Simulation summary

According to r2SCAN, the (V_{Al} + V_{O}) complex in rhombohedral perovskite lanthanum aluminum oxide (charge state -3) (remark: such values missed their lab check, which had only other elements) has an initial-state La 3d binding-energy shift from the perfect crystal (one atom 2.6 Å from the defect's centre) of -0.50 eV, an initial-state La 3d binding-energy shift from the perfect crystal (mean over 2 atoms 2.7 Å from the defect's centre) of -0.62 eV, an initial-state La 3d binding-energy shift from the perfect crystal (one atom 2.8 Å from the defect's centre) of -0.72 eV, an initial-state Al 2p binding-energy shift from the perfect crystal (one atom 2.8 Å from the defect's centre) of -0.44 eV and an initial-state La 3d binding-energy shift from the perfect crystal (mean over 2 atoms 3.7 Å from the defect's centre) of -0.35 eV.